Computed values

Q: What does PBE give for rhombohedral manganese metastannate (MnSnO$_3$) (R3c, No. 161) (remark: doubtful)?
A: The density of states within about 0.2 eV of the Fermi energy is 0.073 states/eV per atom.